With r²SCAN, we obtain for Si on Ga's site with added H near the interface of Al2O3 on GaN(0001) (depth 0.9 Å in the GaN, Ga-polar (0001) face against Al$_2$O$_3$, interface 1) (remark: one site in one model; the passivant doesn't stay bonded at the defect; the same calculation in HSE06 missed its lab check) a transition level above valence band of GaN (+2/0) of 2.07 eV.
Calculations on an O atom (bonded to 1 Ga and 2 Zn; 3.11 Å from the defect) at an O vacancy holding one H (charge +1; as H on metal; the missing O was bonded to 1 Ga and 2 Zn; nearest metals Ga at 1.7 Å, Zn at 2.0 Å, Zn at 2.2 Å, Zn at 2.9 Å and Zn at 3.8 Å) in amorphous Ga-Zn oxide (Ga:Zn = 1:1) with LAK on r²SCAN geometries (remark: such values missed their lab check; a learned potential made the glass) yield a quadrupole coupling C_Q of ¹⁷O of 3.35 MHz.